{"compound": "Fe2CoPd", "space_group": "P4/mmm", "system": "(110) surface, 3.8 Å film", "method": "LDA", "vacuum work function [eV]": 4.95}